Calculated properties

According to PBE, orthorhombic TaReMo₂P₄ (tantalum rhenium molybdenum phosphide) (Pmm2, No. 25) ((001)-plane biaxial strain: -2%) has a volume of 14 Å³/atom.